Simulation summary

Calculations on interstitial K (Kᵢ) in tetragonal MgSe₂Zn in P4̄m2, tetragonal (an ordered alloy) with HSE06 yield a minimum K–Mg interatomic distance in charge state +1 of 2.80 Å and a minimum K–Se interatomic distance in charge state 0 of 2.89 Å.